Calculated properties

When Mn-substituted 3C-SiC (F-43m) at a doping level of 1.5×10²¹ atoms/cm³ (3.12% of Si lattice positions) (neutral dopants in a periodic supercell, undoped r2SCAN lattice parameters, without SOC) is calculated with HSE06 on r²SCAN geometries (remark: not checked against measurements), the mean energy of the second-lowest minority-spin Mn d level in the conduction band (above the valence band edge) is 4.30 eV, the bottom of the second-lowest minority-spin Mn d level in the conduction band (above the valence band edge) is 4.20 eV, the top of the second-lowest minority-spin Mn d level in the conduction band (above the valence band edge) is 4.39 eV, the filling of the second-lowest minority-spin Mn d level in the conduction band is 0.0 % and the share on Mn of the second-lowest minority-spin Mn d level in the conduction band is 68 %.